DFT results

oxygen vacancy in amorphous In–Mg–O (In:Mg = 5:1), O site adjacent to 4 × In, average of 5 such sites / HSE06 (remark: a learned potential made the glass; probably too shallow; leaves out levels buried in the valence band; some of its traps are shallow in r2SCAN, and may ionise in a larger cell) / occupied KS defect level relative to the CBM, charge state 0: -0.57 eV